| formula | case | theory | remark | mean ICOHP of the intact Ir–Ir back bonds before modification, for surface Ir bonded to 2 S of the added atoms [eV] | mean ICOHP of remaining iridium–iridium back bonds after the modification at surface Ir attached to 2 added S [eV] |
|---|---|---|---|---|---|
| S/Ir(100) with 6.8 S atoms nm⁻² adsorbed on the originally clean surface | 1.18 nm² cell | r2SCAN+rVV10 | from a provisional projection | -1.62 | -1.37 |